First-principles data

Crystal, Space group, Case, Method, Remark, ¹³⁹La isotropic hyperfine coupling constant [MHz], b(¹³⁹La) (A∥ = a_iso + 2b) [MHz]
hexagonal La2O3, P-3m1, "Hf on La's site next to a vacancy of La, charge +1, spin 1/2, about C1 symmetry, nucleus: La with 7 O at 2.27 to 2.82 Å, 2.63 Å from the atom with the most spin", DD-PBE0 on HSE06 geometries, "a lower, rearranged state exists; the isotropic part lacks core polarization", -10.3, 0.82